{"formula": "CeCaNaBr6", "sg": "P-31c", "xc": "r2SCAN+U", "net magnetization [μ_B/atom]": 0.11}